B₃N₂P (I4̄m2, tetragonal) (-1.5% isotropic strain within the (110) plane) was studied in HSE, where its calculated band gap equals 2.21 eV.
Within DD-r2SCANH, TiSi₄C₅ (Imm2, orthorhombic) is found to have a calculated band gap of 2.17 eV.
ScFeGa5 (P4/mmm) was studied in vdW-DF-cx, where its calculated band gap equals 0.00 eV.
Within HSE06+D3, Al2S2ClBr (Cm) (+2.4% biaxial strain in the (010) plane) is found to have a calculated band gap of 4.46 eV.
PtBiTe (Pmn21) (on the lattice of PtSbTe) was studied in GGA-PBEsol, where its calculated band gap equals 0.00 eV. When unstrained PtBiTe (pyrite type) is measured, the band gap is 0 eV (a metal, no gap).
AlBN₂ (Cm, monoclinic) (+0.5% isotropic strain within the (010) plane) was studied in SCAN+rVV10, where its calculated band gap equals 2.65 eV.
ordered AlTe₀.₅Se₀.₅ (R3m, rhombohedral) (in the unit cell of Ga₂TeSe) was studied in evGW@r2SCAN, where its calculated band gap equals 1.81 eV.
Within DSH, Rh2O3(II)-type gallium oxide (-0.5% isotropic strain within the (010) plane) is found to have a calculated band gap of 5.55 eV. As measured, unstrained Ga2O3 (C2/m) has a band gap of 4.8 eV.
Within HISS, Ga₃Ni₂Ru (P4/mmm, tetragonal) is found to have a calculated band gap of 0.00 eV.
Within HSEsol+SOC, La2PdZnAs2O2 (P-4m2) (+1.6% uniaxial strain along [100]) is found to have a calculated band gap of 0.00 eV.
AgAu₄Ni (P4/mmm, tetragonal) (shear strain of +1.5% between the [100] and [001] directions) was studied in r²SCAN, where its calculated band gap equals 0.00 eV.
Within TASK, B₃As₂Sb (I4̄m2, tetragonal) (shear strain of +4.5% between the [001] and [110] directions) is found to have a calculated band gap of 0.96 eV.
SmKTe₂ (R3̄m, rhombohedral) was studied in GGA-PBEsol, where its calculated band gap equals 0.00 eV.
Within GGA-PBEsol, Au₃Ru (P6̄m2, hexagonal) is found to have a calculated band gap of 0.00 eV.
Within r2SCAN+D3(BJ), Ru₇Ta (P6̄m2, hexagonal) is found to have a calculated band gap of 0.00 eV.
Within GW (G₀W₀@r2SCAN), NbAu₃Se₂Te₂ (Cmm2, orthorhombic) (in the unit cell of Ag₃NbSe₂Te₂) is found to have a calculated band gap of 1.21 eV.